First-principles data

| Crystal | Symmetry | System | Functional | Remark | Result |
|---|---|---|---|---|---|
| Ca₂SnI₃ | P3m1 | reaction: release_I | the RPA on a reaction (on r²SCAN's orbitals) | - | RPA reaction energy for release of solid iodine 2.08 eV per I atom |
| Cr₂ZnGe | P2₁3 | treated as non-magnetic | r2SCAN | - | ΔHf 0.4 eV per atom |
| Bi4As2Te3 | P-3m1 | - | r²SCAN+D4 | without spin-orbit coupling | computed bandgap energy 0.4 eV |
| Na₃Li₂Fe₃Zr₂Ti₂O₁₅ | P3 | - | r2SCAN | - | energy lowering from the trial's own spin structure to the most stable one found, whether collinear or non-collinear 19.0 meV per magnetic atom; stabilisation energy of non-collinear magnetic order at fixed crystal structure 26.5 meV per magnetic atom; spin-spin angle θij of the nearest noncollinear pair 120 degrees; stabilisation energy of non-collinear magnetic order with respect to the lowest-energy collinear order 15.6 meV per magnetic atom; energy gain of noncoplanar order over the lowest coplanar or collinear state 0.0 meV per magnetic atom; energy gain of the most stable spin configuration, collinear or otherwise, over ferromagnetic alignment 399 meV per magnetic atom |